Calculated properties

Compound, System, Theory, Remark, Gibbs free energy of activation ΔG‡ at 25 °C for the greatest climb from the reactants or any previously reached minimum [kJ/mol], log10(k_Eyring/s⁻¹) per bond at 25 °C with 1 mol/L etchant
reaction of the HF2⁻ anion with In(OH)F(H2O)–OIn(OH)2(H2O) (model compound for In2O3) that cleaves the In–O linkage in water, "3 further explicit waters, etchant at 1 mol/L, a path on which the metal first binds the new group", r2SCAN-D4/SMD//B3LYP-D4, "this method missed its lab check; the metal has fewer neighbors than in many solids, so may react far more easily than its film; the metal may hold too few waters; ωB97M-V's barriers on metals are below measured ones; forms with a further bridge, which can be much lower, were left out", 42.1, 5.4